MnSi2 (space group I4/mmm) by PBEsol -> DOS within ~0.4 eV of EF 0.349 states/eV per atom, spin polarization ratio near the Fermi energy 54.15 %, maximum site-projected spin moment 0.994 Bohr magnetons, MCA energy (positive for easy-axis anisotropy) 0.009 meV atom⁻¹, MCA energy density (+ easy axis, − easy plane) 0.122 MJ/m³, orbital moment of the most magnetic element -0.002 Bohr magnetons
orthorhombic CoPd7Pt (space group No. 44) by OFR2 -> DOS within ~0.4 eV of EF 1.207 states/eV per atom, spin polarization ratio near the Fermi energy -21.12 %, maximum site-projected spin moment 2.195 Bohr magnetons
tetragonal MoSn2 (space group No. 140), neutral Mo monovacancy, 24-atom cell by PBEsol -> DOS within ~0.4 eV of EF 0.597 states/eV per atom
LiSr2Fe2N3 (space group C2/c) by MS-PBEl -> DOS within ~0.4 eV of EF 0.134 states/eV per atom, maximum site-projected spin moment 2.247 Bohr magnetons
monoclinic Pt4Pd3Al (space group No. 12), Ga dopant on an Al site, 1 in 4 by optB88-vdW -> DOS within ~0.4 eV of EF 0.959 states/eV per atom
monoclinic Ru3PtPd2Si3 (space group No. 6), Ag dopant on a Pt site, 1 in 4 by HSE06 -> DOS within ~0.4 eV of EF 0.466 states/eV per atom
cubic Mg7Au (space group No. 225) by r²SCAN (remark: doubtful) -> DOS within ~0.4 eV of EF 0.454 states/eV per atom
cubic SrYIr4 (space group No. 216) by BLYP -> DOS within ~0.4 eV of EF 0.773 states/eV per atom
monoclinic PdPt9Al6 (space group No. 6), far pair by PBEsol -> DOS within ~0.4 eV of EF 0.292 states/eV per atom, binding energy Eb of the defect pair (negative for attraction) -0.020 eV
tetragonal Co2B (space group No. 140), Ag dopant on a Co site, 1 in 16 by PBEsol -> DOS within ~0.4 eV of EF 1.002 states/eV per atom, spin polarization ratio near the Fermi energy -44.68 %, total magnetic moment per cell 13.09 Bohr magnetons, maximum site-projected spin moment 1.258 Bohr magnetons
VCuGa2 (space group P4/mmm), neutral Cu vacancy, 32-atom cell by LDA -> DOS within ~0.4 eV of EF 0.455 states/eV per atom
cubic LaYIrZn (space group No. 216) by optB88-vdW -> DOS within ~0.4 eV of EF 0.580 states/eV per atom
HfZr3P4 (space group P3m1), neutral Zr vacancy (site 3 of 3), 32-atom cell by PBEsol -> DOS within ~0.4 eV of EF 0.352 states/eV per atom
monoclinic Ba2Mg3Si4 (space group No. 12) by WC -> DOS within ~0.4 eV of EF 0.288 states/eV per atom
Zr5Zn (space group P4/mmm) by optB86b-vdW -> DOS within ~0.4 eV of EF 1.221 states/eV per atom
rock-salt TiN (space group Fm-3m) by r2SCAN+D3(BJ)-ATM -> DOS within ~0.4 eV of EF 0.405 states/eV per atom
Sr2Zn3InAl4 (space group P-4m2), neutral Zn vacancy (4-fold site), 30-atom cell by HSE12s -> DOS within ~0.4 eV of EF 0.310 states/eV per atom
tetragonal HfMoN (space group No. 129), O dopant on a N site, 1 in 8 by PBEsol+U -> DOS within ~0.4 eV of EF 0.366 states/eV per atom
HfNb2AlC2 (space group P63/mmc), neutral O interstitial, 48-atom cell by HSE06 -> DOS within ~0.4 eV of EF 0.249 states/eV per atom
tetragonal Zr2TiC3 (space group No. 139), vanadium dopant on a Ti site, 1 in 5 by PBEsol -> DOS within ~0.4 eV of EF 0.207 states/eV per atom
cubic ScNi4Au (space group No. 216), Zn dopant on a Ni site, 25% Zn by LDA -> DOS within ~0.4 eV of EF 0.583 states/eV per atom
tetragonal BaMgAl3 (space group No. 119), Li dopant on a Mg site, 1 in 9 by r²SCAN -> DOS within ~0.4 eV of EF 0.360 states/eV per atom
trigonal Ti10Ga6C (space group No. 162) by mBEEF -> DOS within ~0.4 eV of EF 0.871 states/eV per atom
orthorhombic SrPdIn (space group No. 62) by PBEsol -> DOS within ~0.4 eV of EF 0.523 states/eV per atom
cubic YbHg (space group No. 221), Ti dopant on an Yb site, 1 in 16 by PBEsol (remark: doubtful: the average over energy may be far from the value at the Fermi level itself, and can even change the other way) -> DOS within ~0.4 eV of EF 5.100 states/eV per atom
Ti4C3Ge (space group P63/mmc) by LDA -> DOS within ~0.4 eV of EF 0.286 states/eV per atom
Ti9TaPd17 (space group I4mm) by r2SCAN+SOC -> DOS within ~0.4 eV of EF 0.666 states/eV per atom
orthorhombic LaAuGa2 (space group No. 63) by HSE06 -> DOS within ~0.4 eV of EF 0.277 states/eV per atom, arithmetic mean of the Voigt and Reuss shear moduli 46.23 GPa, isotropic Young's modulus in the Voigt–Reuss–Hill (VRH) scheme 117.4 GPa, Poisson's ratio from the Hill-averaged bulk and shear moduli 0.270, longitudinal wave speed cL in a polycrystal 3.949 km/s, isotropic aggregate VS 2.217 km/s
FePtPdNi5 (space group P4/mmm), Co substituting for Ni (next to 4 Fe and 8 Ni), 1 in 20 by PBEsol -> DOS within ~0.4 eV of EF 1.174 states/eV per atom, spin polarization ratio near the Fermi energy -43.01 %, total magnetic moment per cell 26.68 Bohr magnetons, maximum site-projected spin moment 2.845 Bohr magnetons
orthorhombic Sr2Bi3 (space group No. 52), neutral Sr monovacancy (site 2 of 2), 40-atom cell by PBEsol (remark: doubtful) -> DOS within ~0.4 eV of EF 0.395 states/eV per atom
orthorhombic Ni5B3 (space group No. 69) by r²SCAN -> DOS within ~0.4 eV of EF 0.469 states/eV per atom
alpha-Cu3V2O8 (space group P-1), Bi substituting for V, 1 in 4 by PBEsol (remark: doubtful: the cells may be in different spin or electronic states, so their differences needn't come from the stated change) -> DOS within ~0.4 eV of EF 0.375 states/eV per atom, spin polarization ratio near the Fermi energy -0.66 %, total magnetic moment per cell 2.044 Bohr magnetons, maximum site-projected spin moment 0.504 Bohr magnetons